Calculated properties

At the r2SCAN+rVV10 level, α-Sb2Te3 shows a magnetic moment of 0.0 μB/atom.

At the r2SCAN level, the (010) face of Nd6Fe2Ga (space group Immm) shows a surface energy of 1.0 J/m2.

At the a learned potential, on a structure that the potential relaxed and DFT didn't level, La2HfO5 (space group Pnma) shows a volume by a learned potential, on a structure that it relaxed and DFT didn't of 13.17 Å³ per atom, a formation energy by a learned potential, on a structure that it relaxed and DFT didn't of -3.820 eV per atom and an energy above rivals by a learned potential, on a structure that it relaxed and DFT didn't of 63 meV per atom.

According to r2SCAN, the (310) surface of CsPt2Al (space group I-42d) has a work function of 2.7 eV.